formula	symmetry	method	remark	FeCo4Pd3–FeCo4Ni3 mixing energy (Pm endmembers as reference) [meV/atom]
FeCo4NiPd2	Cm, no. 8	BEEF-vdW	doubtful: it includes the strain energy of another functional's geometry	13.69